Within r²SCAN, half-Heusler NbCoGe is found to have a mean electron effective mass of 0.46 m_e. Experimentally, In2Te (phase not stated) has a formation enthalpy of -19 kcal/mol (298 K). In$_{2}$Te (space group P-3m1, #164) was studied in LDA, where its formation energy equals -0.18 eV/atom. Within HSE06, Fe11Si (space group C2/m) is found to have a density of states within about 0.4 eV of the Fermi level of 0.385 states/eV per atom, a spin polarisation near the Fermi level of -37.93 % and a largest spin moment on one atom of 3.059 μB. Co substituting for Ir in SrIrNi (space group Imma) (1 in 12) was studied in GGA-PBEsol, where its density of states within about 0.4 eV of the Fermi level equals 0.827 states/eV per atom, its spin polarisation near the Fermi level equals -9.40 %, its net spin moment of the cell equals 2.289 μB and its largest spin moment on one atom equals 1.409 μB. Within r2SCAN-L, SrCrF$_{5}$ (space group C2/c, #15) is found to have a theoretical widest gap near the Fermi level of 1.794 eV and a theoretical gap between filled and empty levels of 1.794 eV. Within HSE06, La$_{2}$AlSi (space group Amm2, #38) is found to have a theoretical band gap of 0.00 eV. The (110) facet of K$_{2}$LiInAs$_{2}$ (space group Cmce, #64) (d$_{slab}$ = 9.9 Å) was studied in HSEsol, where its electron affinity equals 2.50 eV. Within GGA-PBEsol, an As-for-S substitution (As$_\text{S}$) (site 1 of 3) in LiBa$_{2}$GaS$_{4}$ (space group P2$_{1}$/m, #11) (1-in-16 replacement) is found to have a net spin moment of the cell of 1 μB and a largest spin moment on one atom of 0.358 μB.